DFT (r2SCAN) predicts that rhombohedral Al2 N5 Sc2 Y1 (R3m) has an electron effective mass of 0.33 m_e.
DFT (r2SCAN) gives cubic Bi1 Ca1 Na1 (F$\bar{4}$3m) an electron effective mass of 0.15 m_e.